Computed values

compound & space group & functional & result & measured \\
\hline
orthorhombic CdAg2GeS4 & Pmn2_1, no. 31 & DD-RSH-CAM with spin-orbit coupling & calculated band-gap energy 2.28 eV & CdAg2GeS4 (orthorhombic, Pna2_1, Pna21): band gap 2.32 eV \\
tetragonal Ba6Rb2Sb5HO & I4/mcm, no. 140 & DFT-r2SCAN & magnetization M 0.00 Bohr magnetons per atom & - \\